Computed values

Formula & System & Method & Remark & Result \\
\hline
Ni(iPr-amd) adsorbed on Ni/Si-terminated NiSi(010) (axes b < a < c) & iPr-amd: N,N'-diisopropylacetamidinate & rev-vdW-DF2 & this method missed its lab check & reaction energy to form it from solid nickel and gaseous CH4, NH3 and H2 4.08 eV \\
additional beryllium atom in the amorphous Ni55W45 matrix & seeded in the largest open-volume sites and relaxed, site-averaged & PBEsol on r2SCAN geometries & the same calculation in r2SCAN missed its lab check; a learned potential made the glass; single hops understate the barrier to diffusion & minimum single-hop barrier 1.27 eV \\
gaseous NHCl & name: chlorohydridonitrogen & binary-encounter-Bethe (BEB) theory on G0W0 levels//ωB97X-D3(BJ) & not checked against measurements & electron-impact TICS at 100 eV 5.41 Å²; electron-impact TICS at 200 eV 4.32 Å²; electron-impact TICS at 500 eV 2.53 Å²; electron-impact TICS at 1000 eV 1.53 Å² \\
GeO2 on Ge(001) & O atom (bonded to 1 H at 0.98 Å and 1 Ge at 1.76 Å with an angle of 113°; bonded to the added H; 4.6 Å into the amorphous GeO2 from the interface) at interstitial H (charge 0; spin moment 1 μB; 3.7 Å into the amorphous GeO2 from the interface) in a stack & HSE06 ΔSCF & atoms' shifts narrowly missed their lab check; one small model of the interface; the mean of any spin-split line; the H stays a proton, with its electrons on the stack's own atoms & ΔE_B(O 1s) referenced to the average line position inside the a-GeO2 layer without the defect 0.54 eV \\